Calculated properties

1. tetragonal (P42/nmc) ZrO2 with Ga on 3.12% of the cation sites and F on 1.56% of the anion sites, stress-free, one quasi-random Zr31GaO63F cell: GGA-PBEsol (remark: not checked against measurements) calculated bandgap energy (counting any defect levels) 4.05 eV
2. a-SiO2 with OH coverage of 4.1 nm⁻², I atom (in H2ISi; bonded to Si; accepting an H bond from O) of the adsorbed product of the step O-H* + SiH2I2 → O-SiH2I* + HI, adsorbed at a surface density of 0.69 × 10¹⁴ per cm²: r2SCAN ΔSCF on r2SCAN+rVV10 geometries (remark: not checked against measurements; one small patch, and a learned potential made the glass; the surface is metastable, as it has a lower form; the product may have lower forms) I 3d5/2 core-level shift (CLS) from the line of I bound to Si in gas-phase SiH2I2 -0.29 eV, initial-state part of BE(I 3d5/2) − BE(3d5/2 of Si-bonded I in SiH2I2 gas) 0.29 eV, final-state component ΔE_final of the I 3d5/2 shift from I bonded to Si in SiH2I2 gas -0.58 eV
3. the reaction HCN* → CH* + N* on Si-terminated C54-TiSi2(111): rev-vdW-DF2 (remark: not checked against measurements) reaction energy at infinite separation of the adsorbed species -0.82 eV
4. a 3-atom Mn cluster on bare TiN(100), unreacted with the surface: RPBE (remark: the same calculation in r2SCAN+rVV10 missed its lab check; its magnetic state differs between methods) energy of the heaped or upright form less the flat-lying form -0.17 eV
5. polar orthorhombic (Pca21) Hf0.5Zr0.5O2 with Lu on 6.25% of the cation sites and Ta on 6.25% of the cation sites, stress-free, one quasi-random Hf14Zr14Lu2Ta2O64 cell, uniform polarization reversal with oxygen crossing the cation planes, through Pbcm: r2SCAN+rVV10 (remark: not checked against measurements) activation barrier for ferroelectric switching 146.3 meV per formula unit, energy of the polarization-reversed state with respect to the starting state, for a fixed dopant arrangement 0.1 meV per formula unit, spontaneous polarisation along c, taken as half the switched charge 67.3 μC/cm2
6. Ga–Sb bond cleavage in Ga(OH)2(H2O)-SbH2 (a cluster model of GaSb) by OH⁻ in aqueous solution, hydrolysis reaction, 3 additional explicit waters, etchant concentration 1 mol/L: PBE0-D3(BJ)/SMD//B3LYP-D4 (remark: this method missed its lab check; the change with temperature is unreliable; the metal has fewer neighbors than in many solids, so may react far more easily than its film; the metal may hold too few waters; ωB97M-V's barriers on metals are below measured ones) base-10 logarithm of the per-bond Eyring rate in s⁻¹ at 80 °C and an etchant concentration of 1 mol L⁻¹ 1.6
7. one Cr atom on free-standing single-layer h-BN with an SW (55-77) defect: HSE06+rVV10 on r2SCAN+rVV10 geometries (remark: the same calculation in r2SCAN+rVV10 missed its lab check; the atom heals the defect; the highest hop lies on one face, not in the crossing) ΔETS for atom permeation, referenced to the gas-phase atom 0.34 eV, energy at the top of the pass-through path measured from the adatom state on the pristine monolayer 0.53 eV
8. vacuum-separated Hf0.5Zr0.5O2 (010) slab containing 6 cation layers and constructed from the monoclinic structure (space group P21/c), alternately stacked Hf and Zr planes, 1 × (3 O removed, 2 N put in their place) per side per 27 Å² cell: HSE06 on r2SCAN+rVV10 geometries (remark: this method missed its lab check; the k-mesh can miss a band edge) IP (bulk VBM, higher-vacuum-level side) 8.95 eV, ionisation potential from the bulk valence band maximum at the lower-vacuum-level face 6.68 eV
9. a-InGaZnO4 (cooling rate 3 K/ps), In atom (neighbours O at 1.98, 2.05, 2.06, 2.25 and 2.32 Å; nearest metal Zn at 2.91 Å), sample 3, generated by quenching, no defect introduced: HSE06 ΔSCF on r2SCAN geometries (remark: not checked against measurements; a learned potential made the glass) In 3d core-level binding energy shift relative to the In average in the defect-free film -0.32 eV
10. ordered Sc0.125Al0.875N in Cm, monoclinic, interstitial Co (Co(i)), ordered alloy: r2SCAN with HSE06 band edges (remark: a lower state may be missing; a further charge may be stable) maximum stable charge state 3 e, lowest value of q among the stable charge states -1 e
11. the aqueous equilibrium [Ga(HO2)(H2O)5]²⁺ + HO2⁻ ⇌ [Ga(HO2)2(H2O)4]⁺ + H2O, ligand, in any protonation state: peroxide: r2SCAN-D4/SMD//B3LYP-D4 with 12 explicit outer waters (remark: the same calculation in ωB97M-V/SMD missed its lab check; the method's mean absolute error on like measurements is 1.9 log units) log K for binding at 25 °C 4.0
12. bare RuAl(110), surface Al atom (bonded to 6 Ru and 3 Al, and to S of the adsorbate; level with the adsorbate-free surface's top heavy atom) beside adsorbed atomic S, coverage 1.00 per nm²: RPBE ΔSCF on r2SCAN+rVV10 geometries (remark: its lab check passed, but had no case like this) binding energy offset of the aluminum 2p3/2 photoemission peak from the substrate's own peak 0.54 eV